* Sn substituting for Ga, with H added, near the a-HfO2/a-InGa3Zn2O8 interface, at a depth of 6.3 Å in amorphous InGa3Zn2O8 from interface 1: r2SCAN (remark: one site in one model; not checked against measurements) hydrogen binding energy with respect to interstitial H 4.9 Å into amorphous InGa3Zn2O8 (positive = bound), Fermi level at the valence-band maximum of amorphous InGa3Zn2O8 -0.28 eV, E_b(H) referenced to H interstitial 4.9 Å inside a-InGa3Zn2O8, bound > 0, E_F = midgap of a-InGa3Zn2O8 -0.28 eV, binding energy (positive if bound) relative to interstitial H 4.9 Å into the amorphous InGa3Zn2O8, Fermi level at the CBM of amorphous InGa3Zn2O8 -0.28 eV